First-principles data

1. tetragonal V-Ga compound V5Ga3 [No. 119]: PBEsol ΔEf -0.20 eV atom⁻¹
2. orthorhombic Y6Bi2SbO6 [No. 69]: r2SCAN theoretical energy gap 0.00 eV